r2SCAN meta-GGA predicts that a Ga atom (bonded to 4 O; 3.08 Å from the defect) at interstitial H (charge -1; as a hydroxyl; nearest metals In at 2.5 Å, In at 2.5 Å, In at 2.6 Å, Zn at 2.9 Å and Ga at 3.1 Å) in InGaZnO4 (amorphous) (remark: not checked against measurements; a learned potential made the glass; metals trap two of the electrons, and in HSE06 such forms are almost never as stable as charge +1; includes a lasting rearrangement of the glass; without the cell's charged background, about 0.2 eV higher per unit of positive charge; with the core hole its sign may differ) has an initial-state Ga 1s binding-energy shift (relative to its element's mean in the defect-free film) of -0.45 eV and an initial-state Ga 1s binding-energy shift (relative to the same atom without the defect) of -0.41 eV.